{"compound": "(100)-oriented NaAlSi surface", "space_group": "#129", "system": "12.3 Å slab", "method": "PET-OMAD-S (machine-learned potential)", "γ_surf [J/m^2]": 0.70}